Computed values

r2SCAN+rVV10 run on CaIrBr6 [C2/m] finished: unsigned on-site spin magnetic moment (Ir, w/ SOC) = 0.30 μ_B, net spin moment μS from a spin-orbit calculation = 0.59 μB per formula unit
r2SCAN + SOC run on MgCd₄Te₅ [R3m, #160], hole transport finished: (S²σ/τ)_max at T = 600 K subject to abs(S) ≥ 100 μV/K = 11 ×10¹⁰ W/(m K² s)
r²SCAN run on NbCoNiPt [Pmmm, #47] finished: asymmetry parameter of the electric field gradient at Co = 0.06
r2SCAN with HSE06 band edges run on Sr₂TiO₃F₂ [P4/nmm, #129], substitutional Al impurity at the Ti site (AlTi), under the most favorable growth conditions for the defect (remark: further charges may be stable) finished: defect formation energy at mid-gap = 0.26 eV
r2SCAN+rVV10 run on Ba₆Pt₂Au [P-31m, #162], 197Au Mössbauer spectroscopy finished: QS(Au) = -0.15 mm/s, gold electric field gradient (Vzz) = -1.44 ×10²¹ V/m², asymmetry parameter of the electric field gradient at Au = 0.00
r²SCAN run on TiVPt₂ [P4/mmm, #123] finished: ħω_p = 4.91 eV, r.m.s. Fermi speed = 4.76 ×10⁵ m/s, ρ0 × λ = 10.6 ×10⁻¹⁶ Ω m², minimum plasma energy ħω_p = 4.58 eV, ħω_p (max) = 5.52 eV, ρλ product along the best axis = 9.42 ×10⁻¹⁶ Ω m²
r²SCAN run on amorphous Al0.8Ba0.2O1.4 on 4H-SiC (remark: a learned potential made the glass) finished: gate insulator density ρ_ins = 3.348 g/cm³, relative permittivity of the insulating film at optical frequencies = 2.614
r2SCAN+rVV10 with HSE06 band edges run on monoclinic Bi₂O₃(11-1)/trigonal MgBr₂(0001) (remark: this method missed its lab check) finished: conduction-band edge of Bi₂O₃ above that of MgBr₂ = -0.28 eV
r²SCAN run on Li2PO2N [Cmc21] finished: largest linear electro-optic coefficient = 0.46 pm/V, (n³r)_max = 2.48 pm/V
r2SCAN with HSE06 band edges run on α-Mg₂V₂O₇, Mg antisite on the vanadium site (Mg_{V}), Wyckoff site 4e at 0.36, 0.74, 0.03, growth conditions giving the lowest defect formation energy finished: defect formation energy at mid-gap = 4.45 eV
r2SCAN + SOC run on CoPd4Pt [C2/m] finished: Pt orbital magnetic moment (spin quantization axis along b) = 0.140 μ_B, orbital moment of Co with magnetisation in the [0.13 0 1] direction = 0.083 μ_B, orbital moment of Pt with magnetisation in the [0.13 0 1] direction = 0.168 μ_B
r²SCAN run on IrPtZnAl [P4mm] finished: iridium electric field gradient (Vzz) = -1.26 ×10²¹ V/m², asymmetry parameter of the electric field gradient at Ir = 0.00, Ir quadrupolar coupling constant CQ (absolute value) = 24.9 MHz, highest-frequency Ir NQR line = 12.4 MHz, platinum electric field gradient (Vzz) = -9.61 ×10²¹ V/m², asymmetry parameter of the electric field gradient at Pt = 0.00
r2SCAN + SOC run on TiMnCo₂Ir₂In₂ [P-4m2, #115] finished: Co orbital magnetic moment (spin quantization axis along a) = 0.028 μ_B, Ir orbital magnetic moment (spin quantization axis along a) = -0.015 μ_B
r2SCAN + SOC run on V₂CrNiIr₂Al₂ [P-4m2, #115] finished: MAE per unit volume = -0.20 MJ/m³, MAE = -0.032 meV per magnetic atom
r²SCAN run on Mn₂Os(CN)₆ [P-31m, #162], T/K = 300 finished: lattice thermal conductivity along the a axis = 3.1 W/mK, κL,b = 3.1 W/mK, κL along c = 4.2 W/mK
r2SCAN + SOC run on MnAl₂ [P4/mmm, #123] finished: orbital moment μL of Mn for spins parallel to the c axis = 0.017 μ_B, Mn orbital magnetic moment (spin quantization axis along a) = 0.018 μ_B
r²SCAN run on Ta₂Mn₃Fe [R-3m, #166] finished: distance to the convex hull = 41 meV atom⁻¹
r²SCAN run on Ba₂PtInO₆ [R-3m, #166] finished: spin-wave stiffness coefficient = 488 meV Å², exchange constant A = 1.3 pJ/m
r2SCAN with HSE06 band edges run on BiBO₃ [P2₁/c, #14], substitutional C impurity at the O site (CO), Wyck. 4e, frac. coords [0.43, 0.61, 0.33] finished: transition level ε(0/2-) measured from the VBM = 2.28 eV, transition level ε(0/2-) measured down from the CBM = 2.15 eV
r²SCAN run on Sc₄FeAg₃ [P4/mmm, #123] finished: Curie transition temperature = 708 K, MFA critical temperature Tc = 1100 K, paramagnetic Curie–Weiss temperature = 1100 K, magnon band width = 437 meV
r2SCAN with HSE06 band edges run on ilmenite-type LiNbO₃ [R-3, #148], substitutional Cl impurity at the O site (ClO), under the most favorable growth conditions for the defect finished: formation energy E_f of the defect with charge +1 for a Fermi level at the top of the valence band = -2.33 eV, formation energy E_f of the defect with charge 0 for a Fermi level at the top of the valence band = 1.80 eV, formation energy E_f of the defect with charge -1 for a Fermi level at the top of the valence band = 6.56 eV
r²SCAN run on Ba2PtAg3 [Fmmm] finished: platinum electric field gradient (Vzz) = 17.8 ×10²¹ V/m², asymmetry parameter of the electric field gradient at Pt = 0.16
r2SCAN with HSE06 band edges run on Ca₂BiO₂(AsO₄) [Cmc2₁, #36], Ca antisite on the Bi site (CaBi), under the most favorable growth conditions for the defect finished: defect formation energy at mid-gap = -0.09 eV
r2SCAN+rVV10 with HSE06 band edges run on I41/amd Sn(110) on P21/m Bi2In4S9(001) (remark: this method failed a lab check: a barrier's change between two metals on one substrate) finished: Schottky barrier Φn = 0.54 eV
r²SCAN run on Hf₃Ni₂Au₃ [P-62m, #189] finished: asymmetry parameter of the electric field gradient at Hf = 0.61, highest-frequency Hf NQR line = 172 MHz
r2SCAN+rVV10 run on P41212 TeO2(101) on F-43m ThNiSn(100) finished: interface dipole Δ = 0.19 eV
HSE run on CuAu-I ordered InGaAs₂ [P-4m2, #115], As antisite on the Ga site (AsGa) finished: transition level ε(2+/+) measured from the VBM = 0.25 eV, transition level ε(2+/+) measured down from the CBM = 0.46 eV, transition level ε(+/0) measured from the VBM = 0.58 eV, transition level ε(+/0) measured down from the CBM = 0.13 eV
r²SCAN run on La₂Rh₃IrP₄ [P-4m2, #115] finished: iridium electric field gradient (Vzz) = -18.0 ×10²¹ V/m², asymmetry parameter of the electric field gradient at Ir = 0.00
r2SCAN + SOC run on Fe₂CoNi₈ [C2/m, #12] finished: Fe orbital magnetic moment (spin quantization axis along b) = 0.053 μ_B, orbital magnetic moment of iron with spins along [1 0 −4] = 0.055 μ_B, orbital magnetic moment of cobalt with spins along [1 0 −4] = 0.092 μ_B
HSE06 + SOC run on In₆Se₇ [P2₁/m, #11], hole transport finished: absolute Seebeck coefficient S(T = 300 K) at doping level N = 1e+21 cm⁻³ = 18 μV K⁻¹
HSE06 + SOC run on WS2 [P-6m2], electrons finished: largest ratio of power factor to scattering time at room temperature = 28 ×10¹⁰ W/(m K² s), largest ratio of power factor to scattering time at 600 K = 68 ×10¹⁰ W/(m K² s), largest ratio of power factor to scattering time at 900 K = 100 ×10¹⁰ W/(m K² s)
r2SCAN with HSE06 band edges run on monoclinic Sr₂ZnWO₆, W antisite on the Zn site (WZn), under the most favorable growth conditions for the defect (remark: further charges may be stable; The perfect crystal gains by a distortion that a defect or a carrier set off in another calculation, so it is probably unstable at 0 K, and these numbers are for the undistorted form) finished: formation energy E_f of the defect with charge +3 for a Fermi level at the top of the valence band = -8.90 eV, formation energy E_f of the defect with charge +2 for a Fermi level at the top of the valence band = -5.28 eV, formation energy E_f of the defect with charge +1 for a Fermi level at the top of the valence band = -1.68 eV, formation energy E_f of the defect with charge 0 for a Fermi level at the top of the valence band = 2.40 eV, formation energy E_f of the defect with charge -1 for a Fermi level at the top of the valence band = 6.54 eV, formation energy E_f of the defect with charge -2 for a Fermi level at the top of the valence band = 10.73 eV